attack of the F⁻ ion on Si(SiH3)3–Br (a cluster mimicking halogen-etched silicon) with Si–Br bond cleavage under aqueous conditions, plus 4 explicit H2O, etchant conc. 1 M, proceeding associatively by r2SCAN-D4/SMD//B3LYP-D4 (remark: this method missed its lab check; rough, as its top isn't a saddle) -> Gibbs energy barrier at 25 °C (largest rise from the reactants or any minimum reached first) 25.7 kJ/mol, log10 of the Eyring rate per bond in s⁻¹ (25 °C, 1 mol/L of etchant) 8.3
(001) surface of SnF4, reaction Sn* + 4 F* + 3 SiH4(g) → Sn vacancy + SnH3F(g) + 3 SiH3F(g) at a top Sn atom (originally bonded to 6 F), in-plane supercell area: 1.65 nm2 by HSE06-D3(BJ)//r2SCAN+rVV10 (remark: r2SCAN+rVV10 missed its lab check on which materials etch) -> overall reaction energy per atom removed 1.57 eV
disilicon dinitride oxide [No. 36], N_O–N_O complex, minimum-energy configuration at every charge state by HSE06 (remark: the supercell may bias an open shell's anisotropy; not checked against measurements) -> lowest principal value of the elastic dipole (positive if it expands the crystal) (charge +1, Fermi level at the valence band top) 2.1 eV, middle principal value of the elastic dipole (positive if it expands the crystal) (charge +1, Fermi level at the valence band top) 2.2 eV, highest principal value of the elastic dipole (positive if it expands the crystal) (charge +1, Fermi level at the valence band top) 13.8 eV
substrate-free HfO2 film 8 cation layers thick, cut parallel to the (201) plane of the antipolar Pbca crystal, top and bottom surfaces each with 6 H2O added per 74 Å², Miller indices of the 10.0 × 5.2 × 5.0 Å cell by r2SCAN+rVV10 (remark: not checked against measurements) -> mean bond length of O bound to 3 cations (at the surface) 2.09 Å, mean Bader charge of O bound to 3 cations (at the surface) -1.30 e, mean bond length of OH bound to 1 cation (at the surface) 2.06 Å, mean Bader charge of OH bound to 1 cation (at the surface) -0.69 e, mean bond length of OH bound to 2 cations (at the surface) 2.17 Å, mean Bader charge of OH bound to 2 cations (at the surface) -0.69 e
isolated Al atom on a single WSe2 layer by rev-vdW-DF2 (remark: the same calculation in r2SCAN+rVV10 missed its lab check on metal adatoms; the program warned about an electronic state) -> adsorption energy from the free atom (negative if bound) -1.072 eV
wurtzite-structured Al0.86B0.14N(0001) thin film with tungsten-terminated WN(0001) top and bottom electrodes shorted together, 8 cation planes, zigzag-chain ordered alloy of the minority cation, NiAs-type WN clamped to the film's in-plane lattice parameter, single-domain film by r2SCAN+rVV10 (remark: not checked against measurements; the electrode is strained by up to 5.5%; an interface reacted) -> out-of-plane zero-field polarization of the structure in the film's middle (counted from the layered hexagonal structure) 139.6 μC/cm², electric displacement field in the film's middle 140.3 μC/cm², out-of-plane strain in the film's middle (relative to the bulk at the same in-plane lattice) 0.2 %
reaction H2* → 2 H* on Ni/Si-terminated NiSi(111) precovered with 1.9 (EtCp) per nm², periodic surface cell of 1.54 square nanometres by RPBE//rev-vdW-DF2 (remark: the clean surface's cell may differ in width; it binds differently on the clean surface) -> energy of the transition state less that on the clean surface, both relative to the gas 0.01 eV
single Mg adatom at a close-packed step of V(110) by transition-state theory on RPBE with PBEsol's prefactor (remark: the same calculation in r2SCAN+rVV10 missed its lab check on barriers; the prefactor is assumed, and may be tenfold off) -> rate per path of descending the step by exchange (25 °C) 0.11 s⁻¹, rate per path of descending the step by exchange (100 °C) 47 s⁻¹, rate per path of descending the step by exchange (250 °C) 49000 s⁻¹, rate per path of descending the step by exchange (400 °C) 2.3e+06 s⁻¹
monoclinic ZrO2 [P21/c], C on O's site, on the O site with 4 Zr neighbours at a mean 2.21 Å, net spin 0 μB at charge 0 and 1 μB at charge -1, in a metastable form at charge 0 by DD-r2SCAN (remark: one charge is never the lowest (negative U); a lower electronic state was found; the carrier changes its orbital on the way; one vibration describes it poorly; from an extrapolated curve; such barriers missed their lab check, and real ones can be far lower) -> classical capture barrier from the configuration-coordinate curves (electron capture at charge 0) 0.07 eV
purple gold [No. 225], cobalt diffusing by the vacancy mechanism, substituting for Al, as a complex with a vacant Al site by optB86b-vdW on r2SCAN geometries -> magnetic moment of Co (in the lowest state) 0 μB
silicon (001) (clean, 2x1 reconstruction), band of the bend of SiH bonded to Ge and two Si (2 modes per cell) at the reacting site after the step SiHCl3(g) → SiCl3* + H* (at the two atoms of one dimer (bare Si and bare Ge)), slab model with a cell area of 2.4 nm² by r2SCAN+rVV10 (remark: the product may have lower forms) -> harmonic wavenumber of the band's lowest mode 601 cm-1, harmonic wavenumber of the band's highest mode 622 cm-1
4H-silicon carbide, vanadium substitutional on silicon adjacent to a scandium substitutional on silicon, 4H polytype, charge +1, spin 1/2, on the quasi-cubic site of Si and the quasi-cubic site of Si, about C1 symmetry, nucleus: C with 3 Si at 1.86 to 1.88 Å and 1 Sc at 2.17 Å, with the most spin by HSE06 -> principal ¹³C hyperfine value (smallest in size) 4.79 MHz, principal ¹³C hyperfine value (middle in size) 4.87 MHz, principal ¹³C hyperfine value (largest in size) 164 MHz, core-polarization part of the isotropic ¹³C hyperfine coupling -61.2 MHz